Calculated properties

formula, space group, system, functional, result
Mg7MnO8, P4/mmm, +1% axial strain in the [110] direction, TASK, onset of strong absorption (10 per μm) 7.077 eV; reflectance at 589 nm 5.870 %; refractive index at 589 nm 1.639; extinction coefficient at 589 nm 0.000; refractive index at 193 nm 1.819; extinction coefficient at 193 nm 0.060
AgPS, Pnma, -, PET-OMat-S (machine-learned potential), formation energy -0.12 eV per atom